Calculated properties

Compound & Functional & Remark & Adsorption energy relative to the free atom (negative = bound) [eV] \\
\hline
single Pt adatom on 3% biaxially tensile-strained Ru(0001) & PBEsol & the same calculation in r2SCAN+rVV10 missed its lab check on metal adatoms & -6.081 \\
individual Re atom on the (111) surface of Rh & r2SCAN+rVV10 & this method missed its lab check on metal adatoms; the slab's magnetism may be an artefact & -5.197 \\